DFT results

With DFT (r2SCAN), we obtain for hafnium gallium antimonide (Hf2GaSb3) (space group No. 115) (species: HF) an energy liberated on incorporation of HF of 2.47 eV per molecule and a first-step gravimetric HF capacity of 3.2 %.